Calculated properties

monoclinic In2B5N7 (Cm, no. 8), Al_B defect (site 4 of 5), 1 in 15 / r2SCAN / lattice constant a: 14.19 Å / lattice constant b: 2.730 Å / lattice constant c: 6.716 Å / mean distance from the doped site to its 4 nearest neighbours: 1.846 Å / change in volume per atom: 3.039 %
tetragonal TiCdNa2O4 (I-4, no. 82) / r2SCAN / lattice constant a: 5.097 Å / lattice constant c: 9.226 Å
kesterite CZTSe (I-4, no. 82), Ga_Cu defect (site 1 of 2), 1 in 8 / r2SCAN / lattice constant a: 5.748 Å / lattice constant c: 11.46 Å / mean distance from the doped site to its 4 nearest neighbours: 2.457 Å / change in volume per atom: 2.438 %
monoclinic Sr2BaS3 (C2/c, no. 15) / HSE06 / lattice constant a: 7.557 Å / lattice constant b: 13.09 Å / lattice constant c: 7.540 Å / density: 3.860 g/cm³ / mean distance to the nearest neighbour: 3.031 Å / β of the conventional cell: 109.4 °
rhombohedral SnLa2CaO6 (R-3, no. 148) / r2SCAN / lattice constant a: 5.963 Å / lattice constant c: 14.17 Å
PtPd3In4 (R3) / r2SCAN / lattice constant a: 7.414 Å / lattice constant c: 9.018 Å
VMo5 (Cmmm) / r2SCAN / lattice constant a: 4.420 Å / lattice constant b: 9.374 Å / lattice constant c: 4.424 Å / density: 9.614 g/cm³ / mean distance to the nearest neighbour: 2.702 Å / shortest distance between two atoms: 2.700 Å
monoclinic Ni7Nb2 (C2/m, no. 12), vanadium at the niobium position, 12.5% V / r2SCAN / lattice constant a: 4.522 Å / lattice constant b: 7.988 Å / lattice constant c: 6.153 Å / mean distance from the doped site to its 16 nearest neighbours: 2.752 Å / change in volume per atom: -0.793 %
D011 nickel trialuminide, Sn_Ni defect, 1 in 8 / r2SCAN / lattice constant a: 6.553 Å / lattice constant b: 7.510 Å / lattice constant c: 4.901 Å / mean distance from the doped site to its 9 nearest neighbours: 2.765 Å / change in volume per atom: 5.297 %
Sc2PAs (P4/mmm) / r2SCAN / lattice constant a: 3.818 Å / lattice constant c: 5.399 Å
tetragonal Pt6VZr (P4/mmm, no. 123) / r2SCAN / lattice constant a: 3.967 Å / lattice constant c: 7.927 Å
tetragonal Ni2Pt3CoSi6 (P4mm, no. 99), Fe_Ni defect (site 1 of 2), 1 in 8 / r2SCAN / lattice constant a: 3.282 Å / lattice constant c: 14.48 Å / mean distance from the doped site to its 10 nearest neighbours: 2.522 Å / change in volume per atom: -0.212 %